crystal & system & method & remark & atoms-in-molecules (AIM) charge of the reacting Cu atom at the transition state [e] & atoms-in-molecules (AIM) charge of the reacting C atom at the transition state [e] & atoms-in-molecules (AIM) charge of the reacting O atom at the transition state [e] \\
\hline
bare Cu(111) slab & reaction C2F3O2* → C2F3O* + O* at a full inhibitor layer of CF3COOH (bound by CF3COOH → C2O2F3* + ½ H2; 6.1 per nm²), slab cell with a surface area of 1.48 nm² & r2SCAN+rVV10 & other bonds change too & 0.30 & 0.87 & -0.92 \\